DFT results

1. amorphous In-Ga-Zn oxide (In:Ga:Zn = 2:1:3), In atom (bonded to 4 O; to 5 O without the defect; 2.16 Å from the defect) at an O vacancy (charge 0; the missing O was bonded to 2 In and 1 Zn; nearest metals In at 1.7 Å, In at 2.2 Å, Zn at 2.4 Å, In at 3.0 Å and In at 3.1 Å): r²SCAN (remark: such values missed their lab check, which had only other elements; a learned potential made the glass) ¹¹⁵In quadrupolar coupling constant C_Q -248 MHz, electric field gradient asymmetry parameter 0.58